2H-GeC, +1% biaxial strain in the (0001) plane; PET-OMAD-S+D3(BJ) (machine-learned potential); mean lattice thermal conductivity at 300 K 234.9 W/(m K); lattice thermal conductivity across the c axis at 300 K 240.8 W/(m K); lattice thermal conductivity along the c axis at 300 K 223.1 W/(m K); mean lattice thermal conductivity at 300 K with a single isotope of each element 839.1 W/(m K)
GaAl2N3 in P3m1; PET-OMAD-S (machine-learned potential); mean lattice thermal conductivity at 300 K 129.6 W/(m K); lattice thermal conductivity across the c axis at 300 K 152.8 W/(m K); lattice thermal conductivity along the c axis at 300 K 83.25 W/(m K); mean lattice thermal conductivity at 300 K with a single isotope of each element 136.5 W/(m K)